Computed values

With r2SCAN+U, we obtain for tetragonal ErCrO4 (space group I4122) an ab-plane hole mass of 8.7 m₀ and a hole effective mass along [001] of 2.6 m₀.
Calculations on C7H4AgNO5 (space group P21/c) with r2SCAN+rVV10 yield an effective mass of holes in the a direction of 1.5 m₀ and an out-of-plane hole effective mass (⊥ ab) of 26 m₀.
Calculations on C6H14Cl2N8Sn (space group P21/c) with r2SCAN+rVV10 yield a hole effective mass along [010] of 2.9 m₀, a hole band mass in a direction inclined at 20° to [001] of 12 m₀ and a hole effective mass mh* at 20° from the (100) normal of 25 m₀.
With r2SCAN+U, we obtain for rhombohedral Cs2U3MoO12 (space group R-3m) an ab-plane hole mass of 1.7 m₀ and a hole effective mass along [001] of 1.1 m₀.
Calculations on CsTl(SeH)2 (space group I4/m) with r2SCAN+rVV10 yield an ab-plane hole mass of 1.2 m₀ and a hole effective mass along [001] of 1.7 m₀.
Calculations on monoclinic C12H22F3OP (space group Cc) with r2SCAN+rVV10 yield a hole effective mass mh* at 8° from the (100) normal of 10 m₀ and a hole band mass in a direction inclined at 8° to [001] of 19 m₀.
With r2SCAN+U, we obtain for monoclinic LiCoCrO4 (space group C2/c) an effective mass of holes in the a direction of 3.9 m₀ and a hole effective mass along [010] of 4.1 m₀.
With r2SCAN+rVV10, we obtain for trigonal RbAgAl2Br8 (space group P-3) an ab-plane hole mass of 3.6 m₀ and a hole effective mass along [001] of 6.7 m₀.
Calculations on Zr3TeI7 (space group P3m1) with r2SCAN+rVV10 yield an ab-plane hole mass of 9.3 m₀ and a hole effective mass along [001] of 5.7 m₀.
Calculations on triclinic LaBi3Ni4O12 (space group P1) with r2SCAN+U yield an effective mass of holes at an angle of 24° to [01−1] of 6.2 m₀, an effective mass of holes at an angle of 10° to [1−1−1] of 7.2 m₀ and a hole effective mass mh* at 23° from the (100) normal of 11 m₀.
With r²SCAN, we obtain for orthorhombic TlSr2YCu2O7 (space group Pmm2) a hole effective mass along [001] of 0.38 m₀ and an effective mass of holes in the a direction of 0.39 m₀.
Calculations on monoclinic C8H12N2O6 (space group P21/c) with r2SCAN+rVV10 yield an effective mass of holes at an angle of 2° to [101] of 3.2 m₀ and a hole effective mass along [010] of 22 m₀.
With r²SCAN, we obtain for orthorhombic MgH4C4O6 (space group I222) a hole effective mass along [010] of 3.4 m₀, an effective mass of holes in the a direction of 4.0 m₀ and a hole effective mass along [001] of 4.7 m₀.
Calculations on monoclinic FeTaO4 (space group C2/m) with r2SCAN+U yield a hole effective mass along [010] of 3.3 m₀, a hole band mass in a direction inclined at 3° to [001] of 3.4 m₀ and a hole effective mass mh* at 3° from the (100) normal of 37 m₀.
Calculations on monoclinic SrAuTeO6 (space group C2) with r²SCAN yield a hole effective mass along [010] of 15 m₀, an effective mass of holes at 19° to the a-axis of 23 m₀ and a hole eff. mass (19° from ab-plane normal) of 48 m₀.
Calculations on Ta2Pt3Se8 (space group Pbam) with r²SCAN yield a hole effective mass along [001] of 1.9 m₀, an effective mass of holes in the a direction of 2.2 m₀ and a hole effective mass along [010] of 2.3 m₀.